Simulation summary

1. gas-phase reaction OsF3⁻ → OsF2⁻ + F: ωB97M-V//ωB97X-D3(BJ) (remark: not checked against measurements) fragmentation energy at 0 K 4.01 eV
2. gas-phase dissociation In(CH2SiMe3)Cl2⁺ → InCl2⁺ + CH2SiMe3: ωB97M-V//ωB97X-D3(BJ) (remark: not checked against measurements) fragmentation energy at 0 K 1.73 eV
3. CrS + S⁺ dissociation channel of the isolated, rearranged CrS2⁺ ion: ωB97M-V//ωB97X-D3(BJ) (remark: not checked against measurements; unsure, as CCSD(T) disagrees; spin-contaminated) fragmentation energy at 0 K 7.07 eV
4. the gas-phase dissociation InCl2(OtBu)⁻ → InCl(OtBu) + Cl⁻: ωB97M-V//ωB97X-D3(BJ) (remark: not checked against measurements) fragmentation energy at 0 K 2.25 eV
5. gas-phase dissociation WCp(CO)2(NO)⁻ → WCp(CO)(NO)⁻ + CO: ωB97M-V//ωB97X-D3(BJ) (remark: not checked against measurements; far from the other functionals) fragmentation energy at 0 K 1.62 eV
6. the gas-phase dissociation Ta(NtBu)(NH2)3⁺ → Ta(NtBu)(NH2)2 + NH2⁺: ωB97M-V//ωB97X-D3(BJ) (remark: not checked against measurements) fragmentation energy at 0 K 7.86 eV
7. the gas-phase dissociation TiCp(NMe2)⁺ (rearranged) → Ti(NMe2)⁺ + Cp: ωB97M-V//ωB97X-D3(BJ) (remark: not checked against measurements) fragmentation energy at 0 K 4.56 eV
8. dissociation of Mo(C6H6)(CO)2⁺ into Mo(CO)2 and C6H6⁺ in the gas phase: ωB97M-V//ωB97X-D3(BJ) (remark: not checked against measurements; a ground state's spin is unsure) fragmentation energy at 0 K 5.42 eV
9. gas-phase dissociation Cu(acac)(N2)⁻ → Cu(N2)⁻ + acac, acac: acetylacetonato: ωB97M-V//ωB97X-D3(BJ) (remark: not checked against measurements; the ion is at best metastable) fragmentation energy at 0 K 2.72 eV
10. gas-phase dissociation HfCp2⁺ → HfCp + Cp⁺: ωB97M-V//ωB97X-D3(BJ) (remark: not checked against measurements) fragmentation energy at 0 K 7.60 eV
11. gas-phase fragmentation of MoBr3⁺ to Br⁺ and neutral MoBr2: ωB97M-V//ωB97X-D3(BJ) (remark: not checked against measurements) fragmentation energy at 0 K 6.06 eV
12. Be + Cl⁺ dissociation channel of gas-phase BeCl⁺: ωB97M-V//ωB97X-D3(BJ) (remark: not checked against measurements) fragmentation energy at 0 K 8.34 eV